Calculated properties

Ge on Zr's site in amorphous Ni50Zr50, mean over sites | r²SCAN (remark: not checked against measurements; a learned potential made the glass; only 1 site gave a value; sites were chosen for an easy hop of the host's atom) | barrier to jump into a neighbouring Zr vacancy: 0.30 eV